Computed values

Within DFT (PBEsol), the (0001) surface of Sn₂Pd₄Mg (R3̄m) (d_slab = 7.2 Å) is found to have an electron work function of 4.36 eV.
Within SCAN, a freestanding sheet of copper(I) iodide (P3̄m1) (number of layers: 3) is found to have an electron effective mass of 0.28 mₑ.
The (001) surface of GaInZn (C2/m) (d_slab = 17.9 Å) was studied in MVS (remark: doubtful: the run may have ended in a false, metastable or unconverged electronic or spin state), where its electron work function equals 4.22 eV.
MoNbN₂ (P3̄1m) was studied in DFT (r2SCAN), where its average volume per atom equals 10.4 A^3/atom.
Within DFT-LDA, a tin-on-aluminum substitution in Al₂MnSi (P6₃/mmc) (sublattice concentration 1/16) is found to have an electronic density of states near the Fermi level (within about 0.4 eV) of 0.414 states/eV per atom.
An indium-on-tantalum substitution in ferroelectric lithium tantalate (R3c) (sublattice concentration 1/8) was studied in r2SCAN+rVV10, where its net spin magnetisation per cell equals 2 Bohr magnetons and its highest spin magnetic moment among all atomic sites equals 0.499 Bohr magnetons.
A neutral titanium-site vacancy (site 3 of 4) in Cu₅RuTi₆ (Cm) (36-site supercell, all Δμ = 0 relative to the elemental phases) was studied in DFT (r2SCAN), where its formation enthalpy equals 3.17 eV.
Within DFT (r2SCAN), BiCa₄Te₂Br (Cccm) is found to have an average volume per atom of 32.4 A^3/atom.